Calculated properties

Formula & Space group & Case & Theory & Remark & Result \\
\hline
the aqueous cleavage of the Si-N bond of SiF3-N(SiH3)2 (a cluster model of silicon nitride) by HF2⁻ & - & 2 further explicit waters, etchant at 1 mol/L, associative path & PBE0-D3(BJ)/SMD//B3LYP-D4 & this method missed its lab check & Gibbs free energy of the reactant complex relative to the separated reactants at 25 °C 27.0 kJ mol⁻¹; free energy of TS1 (Si–F formation with H transfer) relative to the isolated reactants at 25 °C 30.3 kJ mol⁻¹; ΔG(INT1, adduct) at 25 °C relative to separated reactants -16.1 kJ mol⁻¹; Gibbs free energy of TS2 (Si–F bond formation with H transfer) relative to the separated reactants at 25 °C 15.1 kJ mol⁻¹; relative Gibbs energy of the adduct INT2 (25 °C, separated reactants as zero) 11.8 kJ mol⁻¹; relative free energy of TS3 (2 H transfers, 25 °C, isolated reactants = 0) 28.4 kJ mol⁻¹ \\
indium phosphide & No. 216 & ordered alloy with C on 1 of 8 In sites, neutral In7CP8 cell of symmetry R3m & r²SCAN & - & average lattice constant a (per host unit cell) 5.810 Å; mean angle between the b and c axes of the host cell 88.21 deg; mean host-cell angle β 88.21 deg; mean interaxial angle γ of the host cell 88.21 deg; local magnetic moment on C 0.23 μB \\
LiF(100) & - & ligand transfer F* + SiF3Cl → Cl* + SiF4, which hands Cl to a top Li atom (originally bonded to 5 F), 1.18 nm² cell & ωB97M-V//r2SCAN+rVV10 & r2SCAN+rVV10 missed its lab check on barriers; a lower path may exist & E_a from the adsorbed state 0.65 eV; energy of the TS referenced to the separated reactants 0.32 eV; reverse activation barrier relative to the adsorbed products 0.86 eV; effective barrier including desorption, defined as the largest rise from any state to a later state 0.65 eV \\
HfO2(-111) (monoclinic, hydroxylated, 2.3 terminal OH + 2.3 bridging OH + 2.3 H2O per nm²) & - & C atom (bonded to 2 H, C and S) of intact adsorbed EtSH, coverage 0.76 per nm² & HSE06 ΔSCF on r2SCAN+rVV10 geometries & not checked against measurements & ΔE_B(C 1s) vs. C bonded to 2 H, C and S in the free CH3CH2SH molecule -0.91 eV \\